r²SCAN gives layered hexagonal (held flat) AlN with Sr on 25% of the cation sites and Ti on 25% of the cation sites (stress-free, one quasi-random Al24Sr12Ti12N48 cell) (remark: not checked against measurements) an a-axis length of 3.575 Å and a c-axis lattice constant of 4.584 Å.

GGA-PBEsol predicts that rock-salt CaO with 1 Be for Ca in 16 formula units (stress-free, space group R3m, pseudocubic axes a ≤ b ≤ c) (remark: not checked against measurements) has a unit-cell dimension a of 4.749 Å, a b lattice parameter of 4.749 Å, a c lattice parameter of 4.749 Å, a volume per formula unit of 26.77 Å^3 and a largest deviation of α, β or γ from 90° of 0.6 °.

r²SCAN gives cubic rocksalt (B1) ZnO doped with hafnium on 4.17% of the cation sites, charge-balanced by vacancies on 4.17% of the cation sites (relaxed lattice parameters and positions (zero stress), one Zn44Hf2O48 SQS, no configurational averaging) (remark: not checked against measurements) an a-axis length of 4.276 Å.

LDA predicts that wurtzite ZnO with Li on 4.17% of the cation sites and compensating vacancies on 2.08% of the O sites (relaxed lattice parameters and positions (zero stress), one Zn46Li2O47 SQS, no configurational averaging) (remark: not checked against measurements) has an a-axis length of 3.192 Å and a c-axis lattice constant of 5.150 Å.

LDA gives V-doped anatase TiO2 (4 V on Ti sites and 1 Ti vacancy per 12 formula units) (relaxed to zero stress, lowest-energy configuration sampled, SG P1, axes as in ideal anatase, a ≤ b) (remark: not checked against measurements) a unit-cell dimension a of 3.716 Å, a b lattice parameter of 3.735 Å, a c lattice parameter of 9.247 Å, a volume per formula unit of 32.08 Å^3 and a largest deviation of α, β or γ from 90° of 0.4 °.

GGA-PBEsol gives Y,V-codoped polar orthorhombic HfO2 (Pca2₁) with 6.25% Y and 6.25% V on the cation sites (relaxed lattice parameters and positions (zero stress), one Hf28Y2V2O64 SQS, no configurational averaging) (remark: not checked against measurements) an a-axis length of 5.260 Å, a unit-cell parameter b of 5.017 Å and a c-axis lattice constant of 5.057 Å.

r2SCAN+rVV10 gives AlN:Si with compensating cation vacancies, layered hexagonal with the layers fixed flat, cation-site fractions 6.25% Si and 2.08% vacant (wz (0001) in-plane lattice, ε∥ = +1%, 1 SQS, Al44Si3N48) (remark: not checked against measurements) an a-axis length of 3.126 Å and a c-axis lattice constant of 4.359 Å.

r2SCAN+rVV10 gives AlN, layered hexagonal, buckling suppressed by constraint, cation-site dopants Ga (8.33%) and Gd (8.33%) (relaxed lattice parameters and positions (zero stress), one Al40Ga4Gd4N48 SQS, no configurational averaging) (remark: not checked against measurements) an a-axis length of 3.358 Å and a c-axis lattice constant of 4.294 Å.

GGA-PBEsol gives perovskite BaZrO3 with 1 Zr replaced by In and 1 O by F in a supercell of 8 formula units (most stable of the arrangements considered, mechanically free, symmetry Pm, pseudocubic a, b, c from shortest to longest) (remark: not checked against measurements; its symmetry isn't settled) a unit-cell dimension a of 4.166 Å, a b lattice parameter of 4.192 Å, a c lattice parameter of 4.193 Å, a volume per formula unit of 73.22 Å^3 and a ⟨B–X–B⟩ angle (B = octahedral cation, X = bridging anion) of 170.6 °.

GGA-PBEsol predicts that zinc-blende Al0.75Sc0.25N co-doped with 8.33% Si on the cation sublattice and 8.33% C on the anion sublattice (relaxed lattice parameters and positions (zero stress), one Al32Sc12Si4C4N44 SQS, no configurational averaging) (remark: not checked against measurements) has an a-axis length of 4.493 Å.

r²SCAN gives cubic rocksalt (B1) Zn0.67Mg0.33O doped with scandium on 4.17% of the cation sites, charge-balanced by vacancies on 2.08% of the cation sites (relaxed lattice parameters and positions (zero stress), one Zn29Mg16Sc2O48 SQS, no configurational averaging) (remark: not checked against measurements) an a-axis length of 4.255 Å.

GGA-PBEsol gives AlN, layered hexagonal, buckling suppressed by constraint, cation-site dopants Ga (8.33%) and La (8.33%) (relaxed lattice parameters and positions (zero stress), one Al40Ga4La4N48 SQS, no configurational averaging) (remark: not checked against measurements) an a-axis length of 3.384 Å and a c-axis lattice constant of 4.342 Å.